DFT results

At the r2SCAN on r2SCAN+rVV10 geometries level, a Cl atom (bonded to Si of the surface; one of 2 alike) of reacted Si2Cl6 (split into Cl4Si2 (on Ni and Si) and 2 × Cl (on Si)) on clean (010)-oriented NiSi surface (Pnma convention, b shorter than a and c) (coverage = 0.89/nm2) (remark: the thin slab distorts; the surface is metastable, as it has a lower form; other products may be lower) shows an initial-state Bader charge of Cl (no core hole) of -0.74 e, a Bader charge of Cl with the core hole (hole charge included) of -0.10 e, an adsorbate Bader electron gain in the core-hole state (overstates charge transfer) of 0.52 and a difference between the highest and lowest initial-state Cl 2p3/2 shifts of like atoms of 0.13 eV. According to r2SCAN on r2SCAN+rVV10 geometries, a Cl atom (in CH3AlCl; bonded to Al, and to Ru of the surface) of reacted AlMeCl2 (split into CH3AlCl (on Ru) and Cl (on Al and Ru)) on bare RuAl(110) (coverage 1.00 per nm²) (remark: other products may be lower) has an initial-state Bader charge of Cl (no core hole) of -0.72 e, a Bader charge of Cl with the core hole (hole charge included) of -0.10 e and an adsorbate Bader electron gain in the core-hole state (overstates charge transfer) of 0.59. According to r2SCAN on r2SCAN+rVV10 geometries, a Cl atom (in Cl3HOTa; bonded to Ta; Cl-Ta 2.38 Å; one of 2 alike) of the adsorbed product of the step O-TaCl4* + H2O → O-TaCl3(OH)* + HCl (earlier: TaCl5 binds at O-H and loses Cl as HCl) on α-cristobalite SiO2(101) with 4.9 single silanols per nm² (coverage 0.61 per nm²) (remark: the product may have lower forms) has an initial-state Bader charge of Cl (no core hole) of -0.60 e, a Bader charge of Cl with the core hole (hole charge included) of 0.08 e, an adsorbate Bader electron gain in the core-hole state (overstates charge transfer) of 0.19 and a difference between the highest and lowest initial-state Cl 2p3/2 shifts of like atoms of 0.22 eV. At the r2SCAN on r2SCAN+rVV10 geometries level, a Cl atom (in CH3AlCl; bonded to Al; accepting an H bond from O) of the adsorbed product of the step O-H* + AlMe2Cl → O-AlMeCl* + CH4 on hydroxylated α-Al2O3(0001), with 15.3 bridging OH per nm² (coverage 0.73 per nm²) (remark: the product may have lower forms) shows an initial-state Bader charge of Cl (no core hole) of -0.82 e, a Bader charge of Cl with the core hole (hole charge included) of 0.00 e and an adsorbate Bader electron gain in the core-hole state (overstates charge transfer) of 0.14. At the r2SCAN on r2SCAN+rVV10 geometries level, a Cl atom (in Cl2HMoO; bonded to Mo; one of 2 alike) of reacted MoO2Cl2 (split into Cl2HMoO (with H from the slab, on Si) and O (on Si)) on silicon (100) surface in the 2×1 reconstruction with one hydrogen atom bonded to each dimer atom (coverage = 0.85/nm2) (remark: other products may be lower; less sure, as electrons probably drifted into a level that the hole pulls down) shows a Bader charge of Cl with the core hole (hole charge included) of 0.10 e and an adsorbate Bader electron gain in the core-hole state (overstates charge transfer) of 0.40. At the r2SCAN on r2SCAN+rVV10 geometries level, a Cl atom (in Cl3Ti; bonded to Ti) of the adsorbed product of the step TiCl4 → TiCl3* + Cl* on Mo(110), with half a layer of O in threefold hollows (2×1) (coverage 0.89 per nm²) (remark: the product may have lower forms) shows an initial-state Bader charge of Cl (no core hole) of -0.55 e, a Bader charge of Cl with the core hole (hole charge included) of 0.04 e and an adsorbate Bader electron gain in the core-hole state (overstates charge transfer) of 0.73. At the r2SCAN on r2SCAN+rVV10 geometries level, a Cl atom (bonded to 3 Rh of the surface) of reacted SiMe3Cl (split into C2H6Si (on Rh), CH3 (on Rh) and Cl (on Rh)) on clean Rh(111) (coverage = 1.01/nm2) (remark: other products may be lower) shows an initial-state Bader charge of Cl (no core hole) of -0.43 e, a Bader charge of Cl with the core hole (hole charge included) of -0.03 e and an adsorbate Bader electron gain in the core-hole state (overstates charge transfer) of 0.66. According to r2SCAN on r2SCAN+rVV10 geometries, a Cl atom (in a molecule with no bond to the surface; bonded to 2 F) of intact adsorbed ClF3 on (2×2) phase of fcc-site O on Ir(111) at 1/4 ML coverage (coverage = 0.98/nm2) (remark: partly dissociated, with a bond stretched by over 18%; at best metastable, as a reacted form is lower) has an initial-state Bader charge of Cl (no core hole) of 1.16 e.